Computed values

With r2SCAN+rVV10, we obtain for a shorted capacitor of wurtzite Al0.67Sc0.33N (0001) between Pt(111) electrodes (8 cation planes thick, ordered alloy with zigzag chains of the rarer cation, fcc Pt strained to fit the film, abrupt single-domain model, polarized from bottom to top, with one added H atom in the bottom electrode, one per 55 Å², neutral cell) (remark: not checked against measurements) a nearest-neighbour Pt distance of the extra H after relaxation of 1.82 Å.